## Cs2LiNbO4 [Cmc21], interstitial H
derived from the study of a defect (r2SCAN, against HSE06's band edges), and from the study of self-trapping (r2SCAN, with the carrier's self-interaction removed) results
energy cost of replacing a hole with a proton: -1.40 eV